{"formula": "Si0.5Ge0.5(100)-(2×1), with one Cl on each dimer atom", "case": "etch step (*Si)GeCl3 + *Si-Cl → *Si-*Si + GeCl4(g), where the two that stay were already bonded before the step (GeCl4 leaving, with a neighbour's Cl; once the site has reacted with 2 HCl), at the Ge that starts bonded to Cl at 2.15, Cl at 2.15, Cl at 2.15 and Si at 2.43 Å, whose 2.43 Å bond breaks, 1.22 nm² cell", "xc": "r2SCAN+rVV10", "remark": "includes the strain of a crowded layer; one random arrangement of the alloy; so low a frequency is only rough", "lower bound on the wavenumber of the unstable (imaginary) mode at the TS [cm-1]": 164}
{"formula": "bare Si(100)-p(2×2) with asymmetric dimers", "case": "reaction SiH3(NiPr2) → SiH3* + NiPr2* (dissociative adsorption), periodic cell with a 1.18 nm² cross section", "xc": "r2SCAN+rVV10", "remark": "so low a frequency is only rough", "lower bound on the magnitude of the unstable-mode frequency at the transition state [cm-1]": 136}
{"formula": "hydroxylated α-cristobalite SiO2(101) (single silanols, 4.9 OH/nm²)", "case": "reaction O-Sn(NMe2)3* + H2O2 → O-Sn(NMe2)2(OOH)* + HNMe2 (co-reactant's ligand exchange; following O-H* + Sn(NMe2)4 → O-Sn(NMe2)3* + HNMe2; the grafted Sn is bonded to one O of the surface), periodic cell with a 1.63 nm² cross section", "xc": "r2SCAN+rVV10", "lower bound on the magnitude of the unstable-mode frequency at the transition state [cm-1]": 457}
{"formula": "β-Si3N4(10-10) (NH2: 4.5 nm⁻², NH: 4.5 nm⁻²)", "case": "etch step (*N)2Si(OH)2 + H2O(g) + H2O(g) → (*N)Si(OH)3 + *NH + H2O(g) (H2O breaking the Si-N back bond, with a second H2O as the proton's relay; once the site has reacted with 1 H2O), periodic slab with a lateral area of 1.32 nm²", "xc": "r2SCAN+rVV10", "lower bound on the wavenumber of the unstable (imaginary) mode at the TS [cm-1]": 625}